Within DFT-PBEsol, the band of the bend of CH bonded to two C and Hf (mixed with the C-C stretch of CH bonded to two C and Hf; the highest in wavenumber of 5 such; one mode per cell) at the reacting site after the step N-H* + Hf(MeCp)2Me(OMe) → N-Hf(MeCp)2(OMe)* + CH4 on β-Si3N4(0001) with 6.0 NH2 and 6.0 NH per nm² (1.5 nm² cell) (remark: such values missed their lab check in r2SCAN+rVV10; the product may have lower forms) is found to have a harmonic wavenumber of 1505 cm-1. An O atom (bonded to 2 Ga and 2 Zn; 3.01 Å from the defect) at interstitial H (charge +1; as a hydroxyl; nearest metals Zn at 2.4 Å, Zn at 2.5 Å, In at 2.7 Å, Ga at 2.7 Å and Zn at 2.8 Å) in InGaZnO4 quenched into the amorphous state at 3 K ps⁻¹ was studied in LAK on r²SCAN geometries (remark: such values missed their lab check; a learned potential made the glass; includes a lasting rearrangement of the glass), where its quadrupole coupling C_Q of ¹⁷O equals -2.71 MHz. Within DFT-HSE06, zirconium-site iron in monoclinic ZrO2 (in its lowest form at each charge) (remark: the supercell may bias an open shell's anisotropy; not checked against measurements) is found to have a lowest principal value of the elastic dipole (positive if it expands the crystal) (charge -1, Fermi level at the valence band top) of -6.8 eV, a middle principal value of the elastic dipole (positive if it expands the crystal) (charge -1, Fermi level at the valence band top) of -3.8 eV and a highest principal value of the elastic dipole (positive if it expands the crystal) (charge -1, Fermi level at the valence band top) of -0.3 eV. Within scalar-relativistic r²SCAN, a pair of neutral As and Tc atoms in vacuum (lowest electronic state found, positive if the Tc end is positive) is found to have a dipole moment (1.3 Å apart) of -1.29 D, a dipole moment (1.4 Å apart) of -0.43 D, a dipole moment (1.5 Å apart) of 0.25 D, a dipole moment (1.6 Å apart) of 0.79 D, a dipole moment (1.8 Å apart) of 1.38 D and a dipole moment (2 Å apart) of 2.42 D. the gas-phase reaction Zn(SH)2 → Zn(SH) + SH was studied in ωB97M(2)//PBE0-D3(BJ) (remark: not checked against measurements), where its bond dissociation enthalpy at 298 K equals 353.1 kJ/mol. Within transition-state theory on r²SCAN+rVV10, the reaction Si-O + HF → Si-F + H-O of one molecule with one Si-O bond in densified form of amorphous SiO2 (at one 1.65 Å bond picked for a low transition state, with the attacked Si bonded to 4 O, and the leaving O to 2 Si at an angle of 124° to the bond) (remark: not checked against measurements; the glass is a bond-switching model; no tunnelling or back reaction) is found to have a log10 of the prefactor in s⁻¹ (including the zero-point term, 25 °C) of 14.0, a log10 of the rate constant in s⁻¹ (once the molecule is beside the bond, 400 °C) of 10.5, a log10 of the rate per bond in s⁻¹ (in equilibrium with the gas at 1 bar, 400 °C) of 3.1, a log10 of the prefactor in s⁻¹ (including the zero-point term, 400 °C) of 13.5, a log10 of the rate constant in s⁻¹ (once the molecule is beside the bond, 900 °C) of 11.7 and a log10 of the rate per bond in s⁻¹ (in equilibrium with the gas at 1 bar, 900 °C) of 4.1. Within DFT-r2SCAN, nitrogen interstitial at the Σ5 (310)[001] symmetric tilt GB in RhAl (CsCl structure type) (one solute atom per 0.84 nm²) (remark: not checked against measurements) is found to have a Rice-Wang change in the work of separation per solute atom (negative if embrittling) (solute left where the cleavage finds it) of 0.53 eV, a change in the work of separation per area (solute left where the cleavage finds it) of 0.10 J/m² and a free-surface segregation energy from an interstitial site in bulk RhAl (negative if bound) (solute left where the cleavage finds it) of -2.23 eV. Within DFT-HSE06, an interstitial hydrogen atom next to an interstitial nitrogen atom in baddeleyite-type HfO2 (net spin 0 μB at charge 0 and 1 μB at charge -1) (remark: one charge is never the lowest (negative U); the host also self-traps holes; from an extrapolated curve; such barriers missed their lab check, and real ones can be far lower) is found to have a Marcus capture barrier (hole capture at charge -1) of 0.03 eV. an isolated pair of neutral F and Ge atoms (lowest electronic state found, relative to the separate atoms) was studied in scalar-relativistic PBE0 (remark: not checked against measurements), where its interaction energy (1 Å apart) equals 36.33 eV, its interaction energy (1.1 Å apart) equals 18.08 eV, its interaction energy (1.2 Å apart) equals 7.432 eV, its interaction energy (1.3 Å apart) equals 1.320 eV, its interaction energy (1.4 Å apart) equals -2.105 eV and its interaction energy (1.5 Å apart) equals -3.941 eV. The reaction 1/2 S2(g) → S(surface) on S-covered Ni(111) at a coverage of 4.8 S atoms/nm², starting from the clean surface (0.62 nm² cell) was studied in RPBE//r²SCAN+rVV10 (remark: r2SCAN+rVV10 missed its lab check; its electronic state is in doubt), where its mean reaction energy (from zero up to this coverage) equals -2.21 eV and its mean reaction energy (from 1.6 per nm² up to this coverage) equals -2.21 eV. SnS-type monolayer SnS (at -2% strain along the armchair axis with the other axis held, relaxed from a polar start) was studied in DFT (LDA) (remark: not checked against measurements; it has no polar well), where its valence band maximum relative to the vacuum above equals -4.585 eV and its conduction band minimum relative to the vacuum above equals -3.522 eV. BaAl2Si2 (Pnma, #62) (r2SCAN structure, axes b < a < c) was studied in r²SCAN + Boltzmann transport with a constant mean free path (remark: not checked against measurements; its Fermi surface is small, so slight doping could change this greatly), where its transverse orbital magnetoresistance Δρ/ρ (averaged over three axes, with field times mean free path at 100 T nm) equals 3.7 %, its transverse orbital magnetoresistance Δρ/ρ (averaged over three axes, with field times mean free path at 1000 T nm) equals 200 %, its longitudinal orbital magnetoresistance Δρ/ρ (averaged over three axes, with field times mean free path at 100 T nm) equals 0.72 % and its longitudinal orbital magnetoresistance Δρ/ρ (averaged over three axes, with field times mean free path at 1000 T nm) equals 9.5 %. the gas-phase reaction Al(CH3CH(CH3)O)(C2H5)2 → Al(CH3CH(CH3)O)(C2H5)(CH2) + CH3 was studied in PBE0-D3(BJ) (remark: not checked against measurements), where its reaction enthalpy at 298 K equals 338.9 kJ/mol and its reaction entropy at 298 K and 1 bar equals 167 J/(mol K). lone tin atom on a free-standing one-layer 1T-PtSe2 membrane with one missing Se atom in the top face was studied in rev-vdW-DF2 on r²SCAN+rVV10 geometries (remark: the same calculation in r2SCAN+rVV10 missed its lab check; may not be converged), where its binding energy (at its deepest site, against the free atom, positive if bound) equals 3.83 eV, its energy relative to the free atom (at the transition state for passing through) equals -2.09 eV, its energy relative to an adatom on the pristine sheet (at its deepest site) equals -2.12 eV and its energy relative to an adatom on the pristine sheet (at the transition state for passing through) equals -0.38 eV. Within PBE0-D3(BJ)/SMD//B3LYP-D4, the breaking of the Si-N bond by HF2⁻(aq) in SiN_x modeled as the cluster Si(NHSiH3)2(OH)-NHSiH3 (3 further explicit waters, etchant at 1 mol/L, an alternative to the lowest path found, associative path) (remark: this method missed its lab check; ωB97M-V's Si-N barriers are far below those from measured etch rates) is found to have a Gibbs energy barrier at 25 °C (largest rise from the reactants or any minimum reached first) of 69.6 kJ/mol. silver cluster containing 4 atoms, supported on iridium(111) (unreacted with the surface) was studied in r²SCAN+rVV10 (remark: this method missed its lab check), where its energy of the heaped or upright form less the flat-lying form equals 0.69 eV. wurtzite Al0.75Sc0.25N doped with 8.33% B on the cation sites ((0001) film at -1% biaxial strain, one quasi-random Al32Sc12B4N48 cell, lowest unconstrained path found for polarization reversal in 48 formula units) was studied in DFT-r2SCAN (remark: not checked against measurements), where its switching barrier equals 59.9 meV per formula unit. Al(CH3)2* + CuCl* → Al(CH3)2Cl* + Cu* on θ-CuAl2(001) (Al termination) was studied in RPBE//rev-vdW-DF2 (remark: the saddle is only one stage's, and another may be higher; a lower minimum lies just before the saddle; DFT didn't follow the whole path; the top lies below the separated reactants or products), where its activation barrier from the separately adsorbed reactants equals -0.05 eV. An interstitial hydrogen atom next to an interstitial hydrogen atom in ordered Hf0.5Zr0.5O2 (Pc, #7) (polar orthorhombic phase, Hf and Zr in alternate (001) planes, charge -2) was studied in DFT-r2SCAN (remark: such values missed their lab check), where its initial-state O 1s binding-energy shift from the perfect crystal (one atom 2.0 Å from the defect's centre, the lower in value of 2 sorts there) equals -0.41 eV, its initial-state O 1s binding-energy shift from the perfect crystal (one atom 2.0 Å from the defect's centre, the higher in value of 2 sorts there) equals -0.28 eV, its initial-state O 1s binding-energy shift from the perfect crystal (one atom 2.4 Å from the defect's centre) equals -0.18 eV, its initial-state O 1s binding-energy shift from the perfect crystal (one atom 2.7 Å from the defect's centre) equals -0.36 eV, its initial-state O 1s binding-energy shift from the perfect crystal (one atom 2.8 Å from the defect's centre) equals -0.40 eV and its initial-state O 1s binding-energy shift from the perfect crystal (one atom 2.9 Å from the defect's centre) equals -0.44 eV. An interstitial carbon atom in WO3 (P21/c, #14) (in the growth that favours it most, with chemical potentials relative to the elements of 0 eV for C) was studied in r²SCAN with HSE06 band edges (remark: a lower state may be missing; not checked against measurements), where its formation energy with Fermi level at valence band top (charge +4) equals -9.04 eV and its formation energy with Fermi level in mid gap equals -2.83 eV. gas-phase abstraction from Zn(C2H5)2 by atomic hydrogen to form Zn(C2H4)(C2H5) and H2 was studied in transition-state theory with Eckart tunneling on PW6B95-D3(BJ)//ωB97X-D3(BJ), where its log10 of the rate constant in cm³ molecule⁻¹ s⁻¹ (100 °C, high-pressure limit) equals -12.6, its log10 of the rate constant in cm³ molecule⁻¹ s⁻¹ (200 °C, high-pressure limit) equals -12.2, its log10 of the rate constant in cm³ molecule⁻¹ s⁻¹ (300 °C, high-pressure limit) equals -11.8 and its log10 of the rate constant in cm³ molecule⁻¹ s⁻¹ (400 °C, high-pressure limit) equals -11.6. The reaction [C6H5N]H* + SiH3(NiPr2) → [C6H5N]SiH3* + HNiPr2 (SiH3(NiPr2) = (diisopropylamino)silane) at a full inhibitor layer of aniline (bound by aniline → C6H6N* + ½ H2; 2.6 per nm²) on clean molybdenum (110) surface (1.54 nm² cell) was studied in rev-vdW-DF2//r²SCAN+rVV10 (remark: not checked against measurements; an unconfirmed saddle), where its transition-state energy (relative to the separated reactants) equals 1.15 eV and its activation barrier (from the adsorbed state) equals 1.68 eV. Within r²SCAN ΔSCF, an O atom (bonded to 1 Al at 1.81 Å and 2 Ti at 1.88 to 1.97 Å; 3.0 Å from the defect's centre; 1.8 Å into the amorphous Al2O3 from the electrode's outer plane) at interstitial O (2.1 Å into the amorphous Al2O3 from the electrode's outer plane) in a stack of amorphous Al2O3 between TiN(001) electrodes with 5.2 more O per nm² (remark: atoms' shifts narrowly missed their lab check; one small model of the interface; the stack has a lower, rebuilt form; includes a wider rearrangement of the stack; atoms move off their sites; the oxide's binding energies are probably too high) is found to have a core-level O 1s binding energy (from the Fermi level, calibrated to one measured line) of 530.24 eV. O interstitial at the asymmetric 77° (9 -5 -4 -3)/(-3 8 -5 -7) grain boundary in hcp Ru (site ranked 110 of 116 from the most stable by a learned potential, 1.09 solute atoms per nm²) was studied in PBEsol + Landauer transport (remark: the same calculation in r2SCAN missed its lab check on pure metals' clean boundaries), where its specific resistance added to the clean boundary's equals 0.034 fΩ m², its specific resistance equals 0.740 fΩ m², its mean electron reflection probability (incident from the (9 -5 -4 -3) grain) equals 52.2 %, its mean electron reflection probability (incident from the (-3 8 -5 -7) grain) equals 55.7 % and its Landauer conductance per area equals 0.7293 ×10¹⁵ S/m².